DFT results

rhombohedral Sr7Ru6O21 (space group R3), (10-11) surface, terminated by O over O (out of SrO2), RuO, SrO (out of SrO2) and RuO; r2SCAN meta-GGA; work function 4.52 eV
ScRuPdGa (space group F-43m), (111) surface, ending in Sc over Ru; r2SCAN meta-GGA; work function 2.66 eV
tetragonal Fe2RhPt (space group P4/mmm), (111) surface, terminated by Fe2RhPt over Fe2RhPt; r2SCAN meta-GGA; work function 4.83 eV
MnIr5 (space group P2/m), (100) surface, ending in half a plane of Mn over Ir; r2SCAN meta-GGA; work function 4.89 eV
Ca2Pt7AlP3 (space group I-4m2), (001) surface, ending in Ca over Pt; r2SCAN meta-GGA; work function 2.02 eV
orthorhombic ScGa2 (space group Imma), (011) surface, terminated by ScGa over Ga; r2SCAN meta-GGA; work function 3.59 eV
YbPdBi (space group F-43m), (111) surface, ending in Bi over Pd; r2SCAN+rVV10; work function 4.78 eV
MnP-type molybdenum monoarsenide, (100) surface, terminated by As over Mo; r2SCAN meta-GGA; work function 5.20 eV
Ti4IrAg (space group P4/mmm), (100) surface, ending in half a plane of Ti2Ag over Ti2Ir; r2SCAN meta-GGA; work function 3.38 eV
tetragonal Mn3CoAl4 (space group P4/mmm), (001) surface, terminated by Al over Mn, Al and Co; r2SCAN meta-GGA; work function 4.23 eV
orthorhombic Hf5B6 (space group Cmmm), (010) surface, terminated by Hf over B and B; r2SCAN meta-GGA; work function 3.53 eV
La5Co2 (space group C2/c), (001) surface, ending in La over La and La; r2SCAN meta-GGA; work function 2.64 eV